Simulation summary

Ni2Pd3Be3 (P4/mmm), neutral Ni vacancy, Ni-rich by DFT (r2SCAN) -> E_form 1.91 eV